First-principles data

Compound; Symmetry; System; Method; Remark; Result
Co6AgCu; C2/m; neutral silver antisite on the cobalt site (next to 3 Ag, 8 Co and 1 Cu), 32-atom cell, from the pure elements; MACE-MPA-0 (machine-learned potential); -; energy of formation 0.63 eV
ordered Ge0.5Si4.5C; Pmm2; silicon-site lead (site 2 of 9), 1 in 36; TASK; -; density of states within about 0.4 eV of the Fermi energy 0.035 states/eV per atom
(10-10) FePt3 surface; P63/mmc; 9.5 Å film; r2SCAN; -; "density of states within about 0.2 eV of the Fermi energy 0.806 states/eV per atom; spin polarization ratio near the Fermi energy -41.51 %; largest local magnetic moment (spin contribution) 3.553 μB"
SrGa2Se2Te2; Cccm; selenium-site chlorine, 1 in 8; r2SCAN; -; substitution energy 0.23 eV
TaSn2; Fddd; (100) surface, 4.2 Å film; r2SCAN; -; "mean NN distance 2.747 angstrom; vertical distance between the film's topmost and bottommost nuclei 3.259 angstrom; smallest interatomic separation 2.659 angstrom"
Cs3Rb3Bi2; P3m1; -; r2SCAN; -; lowest Γ-point phonon frequency excluding acoustic modes (imaginary reported as negative) 22.36 1/cm
In2MnTeO8; Cmmm; indium-site lead, 1 in 4; r2SCAN+rVV10; -; "total magnetic moment per cell 7 μB; largest local magnetic moment (spin contribution) 3.337 μB"
NbRh; P21/m; -; HSE06; -; "density of states within about 0.2 eV of the Fermi energy 0.551 states/eV per atom; mean Fermi velocity ⟨vF⟩ 5.960 10⁵ m/s"
La2Pd3ZnSn4; C222; tin-site antimony (site 1 of 3), 1 in 12; LDA; doubtful: it includes the strain energy of another functional's geometry; substitution energy 0.11 eV
LaCrF6; Fm-3m; fluorine-site chlorine, 1 in 24; HISS; -; "calculated max. energy gap near EF 6.573 eV; calculated E_LUMO − E_HOMO 6.573 eV; total magnetic moment per cell 12 μB; largest local magnetic moment (spin contribution) 2.582 μB"
Zr2TiAl3; P63/mmc; neutral aluminum antisite on the zirconium site, 36-atom cell, from the pure elements; HSE06; doubtful: it includes the strain energy of another functional's geometry; energy of formation 0.94 eV
2H-tantalum disulfide; -; sulfur-site antimony, 1 in 16; r2SCAN+D3(BJ); -; substitution energy 2.63 eV
Sc2IrAg; Fm-3m; neutral Sc vacancy, 32-atom cell; HISS; -; density of states within about 0.4 eV of the Fermi energy 0.448 states/eV per atom
(11-20) LuTeH surface; P-6m2; 3.9 Å film; r2SCAN; -; ionisation energy 5.87 eV
(010) BeZnS2 surface; Cm; 9.0 Å film; PET-OMat-S (machine-learned potential); -; surface energy 0.45 J/m^2
(010) Sc6As5Se surface; C2/m; 5.7 Å film; LDA; -; density of states within about 0.2 eV of the Fermi energy 0.531 states/eV per atom
Ti4Fe5Al; P4/mmm; neutral aluminum vacancy, 40-atom cell, from the pure elements; r2SCAN+rVV10; doubtful: it includes the strain energy of another functional's geometry; energy of formation 4.24 eV
Ag2InSe2S; Cc; -; PET-OMat-S (machine-learned potential); -; mean atomic volume 26.8 Å³/atom
(100) Rb2CuAuCl6 surface; I4/mmm; 14.0 Å film; PBEsol; -; surface energy 0.13 J/m^2
(100) Ca2MgS3 surface; Immm; 11.6 Å film; HISS; doubtful: it includes the strain energy of another functional's geometry; surface energy 1.01 J/m^2
Hf5ZrGa2O2; Amm2; -; SevenNet-l3i5 (machine-learned potential); -; ΔHf -1.27 eV atom⁻¹
Hf2CuGa; Fm-3m; -; HSE06; -; "density of states within about 0.4 eV of the Fermi energy 0.318 states/eV per atom; Voigt–Reuss–Hill shear modulus 48.42 GPa; Young's modulus (Voigt–Reuss–Hill average) 129.3 GPa; elastic stiffness constant C11 161.4 GPa; elastic stiffness constant C12 115.6 GPa; elastic stiffness constant C44 79.48 GPa"
Y3Ru2Al9; Immm; neutral Al-on-Y antisite (17-fold site), 28-atom cell, from the pure elements; BLYP; doubtful: it includes the strain energy of another functional's geometry; energy of formation 1.86 eV
Sc2CF2; R-3m; two-dimensional structure, 3 layers; HSE06+D3; -; calculated Eg (direct) 2.408 eV
Bi2Se3O10; C2/c; selenium-site indium (4-fold site), 1 in 6; r2SCAN; -; substitution energy 1.40 eV
Ag2Zn8Ga; C2/m; -; PBEsol; without LO-TO splitting; highest optical phonon frequency at Γ 197 1/cm
(11-20) LaYP2 surface; R-3m; 10.2 Å film; PBEsol; -; density of states within about 0.2 eV of the Fermi energy 0.346 states/eV per atom
(001) V3SiC surface; Pnma; 11.1 Å film; vdW-DF3-opt2; doubtful: the k-mesh, or the interpolation on it, may be too coarse; work function 4.47 eV
(100) BaZnAlSi2 surface; I-4m2; 6.7 Å film; PBEsol; -; density of states within about 0.2 eV of the Fermi energy 0.507 states/eV per atom
(10-10) MgYPd surface; P-62m; 6.4 Å film; GAM; -; density of states within about 0.2 eV of the Fermi energy 0.892 states/eV per atom
LaYBiTe; R3m; tellurium-site phosphorus, 1 in 7; r2SCAN+D3(BJ); -; substitution energy -0.24 eV
HfTi3Mn3Ir; Pmmm; -; r2SCAN; doubtful; magnetic moment per atom 0.19 μB/atom